Computed values

Within r2SCAN, La$_{4}$CoSn [No. 12] is found to have a density of 6.76 g/cm³, an energy above competing phases of 41 meV/atom, a cohesive energy of 4.32 eV/atom and a states at Fermi level of 0.71 per eV per atom.
Within r²SCAN+rVV10 with HSE06 band edges, a Fm$\bar{3}$m Cs$_{2}$TeBr$_{6}$(100)/P$\bar{4}$m2 InGaP$_{2}$(001) [zincblende (100)] junction is found to have a valence offset (film less substrate) of -1.72 eV and a conduction offset (film less substrate) of -1.07 eV.
Within r²SCAN+rVV10 with HSE06 band edges, Au(111) on BaO(001) (rock salt structure) is found to have an electron barrier of 2.64 eV.
Within r²SCAN+rVV10, 2L-YCl$_{3}$ (remark: this method failed a lab check: normal stiffness) is found to have a normal stiffness of 33.4 GPa/nm.
Within r²SCAN+rVV10 with HSE06 band edges, a Pnma YScO$_{3}$(001)/Pm$\bar{3}$m KMgF$_{3}$(110) junction is found to have a valence offset (film less substrate) of 3.79 eV and a conduction offset (film less substrate) of 0.296 eV.
a Td-WTe$_{2}$ contact to WSSe monolayer (Se side down) was studied in r²SCAN+rVV10 with HSE06 band edges (remark: this method failed a lab check: a barrier's change between two contacts, against spectra), where its electron barrier equals 1.23 eV and its hole barrier equals 0.703 eV.
P6$_{3}$/mmc C(0001) deposited on P2$_{1}$/c XeF$_{3}$(010), coincidence cell 2 was studied in r²SCAN+rVV10, where its shortest distance across equals 2.75 Å and its interface dipole equals -0.835 eV.
P6/mmm NbB2(10-11) on P-4m2 InGaAs2(100) [zincblende (110)] was studied in r²SCAN+rVV10, where its shortest distance across equals 2.07 Å and its interface dipole equals 0.0175 eV.